Computed values

rhombohedral Mg2BrCl3 in R-3m, rhombohedral, Br interstitial
functional: r2SCAN+rVV10 with HSE06 band edges
transition level above valence band (0/-1): 2.63 eV

fergusonite LuTaO4 in C2/c, monoclinic, Ta interstitial, optimal growth conditions for forming the defect
functional: r2SCAN with HSE06 band edges
formation energy with Fermi level in mid gap: 1.23 eV